DFT results

r2SCAN+rVV10 gives anatase TiO2 with 1 In for Ti and 1 Sb for Ti in 16 formula units (lowest arrangement found, stress-free, space group P1) (remark: not checked against measurements) a Sb effective coordination number of 6, a max. Sb displacement from ideal site of 0.07 Å, a mean bond distance around In of 2.100 Å, a shortest In–X bond (X = any bonded atom) of 2.056 Å, an In effective coordination number of 5.9 and a max. In displacement from ideal site of 0.04 Å.